First-principles data

Calculations on the aqueous-phase hydrolysis of the Ga-P linkage by H3O⁺ in the Ga(OH)2(H2O)-PH2 cluster representing GaP (1 M etchant, no further explicit water, hydrolysis) with ωB97M-V/SMD//B3LYP-D4 (remark: this method missed its lab check; includes the metal's uptake of water; the metal may hold too few waters; with so few waters the separated reactants lie too high, so the etchant seems too reactive) yield a ΔG(intermediate) vs. separated reactants (bond intact, no new ligand on the metal except H2O, 25 °C) of -50.4 kJ/mol.